First-principles data

## N3 Nb1 Ta1 Ti1 (space group P-62m)
LDA results
remark: doubtful: it includes the strain energy of another functional's geometry
formation energy per atom: -1.7 eV per atom

## LaNi2BiSi (space group I4mm)
PBEsol results
volume: 19 Å³ per atom

## O8 Si3 Ti1 (space group C2)
r2SCAN results
remark: doubtful: it includes the strain energy of another functional's geometry
formation energy per atom: -3.1 eV per atom

## Al1 As6 Ga3 In2 (space group Cm), (001)-plane biaxial strain: +1.5%
PBEsol results
strain energy: 3.790 meV/atom
average in-plane stress (σ_xx + σ_yy)/2 (tensile > 0): 1.617 GPa

## ordered Sn0.625Ge0.375O (space group Cm), under 1 GPa pressure
rev-vdW-DF2 results
volume: 16 Å³ per atom

## cubic BaTiO3
revPBE results
CBM effective mass: 0.58 m₀
observed: BaTiO3 (P4mm): electron mass = 6.5 m_e

## S1 Sb1 Te2 Y2 (space group P-3m1)
PBE results
formation energy per atom: -1.0 eV per atom

## WMo3N2 (space group Imm2)
r2SCAN results
formation energy per atom: -0.3 eV per atom

## O6 Ru1 Sr2 Ti1 (space group P4/mmm), under 3 GPa pressure
PET-OMat-S (machine-learned potential) results
volume: 12 Å³ per atom

## AgGa (space group Cmmm), on the lattice of AgAl
PBEsol results
mean nearest-neighbour (NN) spacing: 2.697 angstrom
average distance from the Ga site to its 10 nearest neighbors: 2.808 angstrom

## Fe1 Mn1 Ni3 Pd3 (space group P4mm), (001)-plane biaxial strain: -0.5%
MACE-MPA-0 (machine-learned potential) results
volume: 13 Å³ per atom

## α-quartz SiO2 (space group P3221)
BKS (force field) results
E − E(P6422): -11.43 meV/atom

## Co1 Pd1 (space group C2/m), +1% biaxial (100) strain at constant perpendicular cell length
PBE results
mean nearest-neighbour (NN) spacing: 2.553 angstrom
shortest center-to-vertex distance in the Co coordination polyhedron: 2.470 angstrom
maximum first-shell bond length around cobalt: 2.978 angstrom

## Fe3TeO6 (space group R3)
rSCAN results
remark: doubtful: it includes the strain energy of another functional's geometry
formation energy per atom: -1.3 eV per atom

## Ag1 O6 Sr1 V2 (space group Cmmm)
r2SCAN results
maximum local spin moment: 0.630 Bohr magnetons

## Hf4S7Se (space group R3m)
PET-OMAD-S (machine-learned potential) results
remark: without LO-TO splitting
maximum zone-center phonon frequency (no LO-TO splitting): 322 cm-1

## ordered GaTe0.5Se0.25S0.25 (space group P3m1), P3m1 configuration, 25% heteroatomic pairs
PBE+D3(BJ) results
volume: 26 Å³ per atom

## Br1 P1 Ti2 (space group P-6m2), +2% biaxial (0001) strain at constant perpendicular cell length
PBE results
mean nearest-neighbour (NN) spacing: 2.567 angstrom
shortest center-to-vertex distance in the P coordination polyhedron: 2.483 angstrom
maximum first-shell bond length around phosphorus: 2.483 angstrom

## ordered InP0.5Sb0.5 (space group P-4m2)
r2SCAN results
remark: without LO-TO splitting
maximum zone-center phonon frequency (no LO-TO splitting): 280 cm-1

## WMo3Te8 (space group Pm), at 2 GPa
PBE+D3(BJ) results
calculated energy gap: 0.0 eV

## normal spinel Mg2TiO4, under 10 GPa pressure
PET-OMAD-S (machine-learned potential) results
volume: 10 Å³ per atom

## Hf2Sn2S7Se (space group Cm), +3% uniaxial strain along [001], other dimensions held
r2SCAN results
mean nearest-neighbour (NN) spacing: 2.570 angstrom
shortest center-to-vertex distance in the S coordination polyhedron: 2.520 angstrom
maximum first-shell bond length around sulfur: 2.674 angstrom

## Co6 Mg1 P4 (space group P-6m2), ε_[0001] = +1%, uniaxial
r2SCAN results
mean lateral strain ε_lat: -0.308 %

## ReSeTe, sheet
PBEsol results
remark: doubtful
work function φ: 3.5 eV